Computed values

Crystal, Symmetry, System, Functional, Remark, Result
zircon GdVO4, -, -, r2SCAN, -, largest local magnetic moment (spin contribution) 6.751 μ_B
Cu1 O6 Pb1 Pt2, #65, on the lattice of PbPdPt2O6, HSE06, -, largest local magnetic moment (spin contribution) 0.667 μ_B
In2 Mo1 O8 Sb1, #65, -, SCAN, -, largest local magnetic moment (spin contribution) 0.860 μ_B
Mo2VSe2Te4, P3m1, "+2% biaxial strain in the (0001) plane, other dimensions held", revTPSS, -, largest local magnetic moment (spin contribution) 1.179 μ_B
Cu1 F4 Na2, #14, +2.4% biaxial strain in the (010) plane, r2SCAN, -, largest local magnetic moment (spin contribution) 0.755 μ_B
Co2 Cr1 Ga1 O6, #146, -1.6% biaxial strain in the (0001) plane, PBEsol+SOC, -, largest local magnetic moment (spin contribution) 2.503 μ_B; largest absolute orbital contribution to an atom's magnetic moment 0.027 μ_B
F2 H4 Mn1 O2, #12, on the lattice of H4CuO2F2, rev-vdW-DF2, -, largest local magnetic moment (spin contribution) 4.522 μ_B; median energy of optical transitions 12.53 eV
Cs1 Fe2 P2, #139, on the lattice of CsFe2As2, r2SCAN, doubtful, largest local magnetic moment (spin contribution) 1.077 μ_B